First-principles data

- Cl4 Cu6 S3 Se1 (No. 146): PBEsol energy of mixing from Cu3Se2Cl2 and Cu3S2Cl2 in the I213 structure -0.500 meV/atom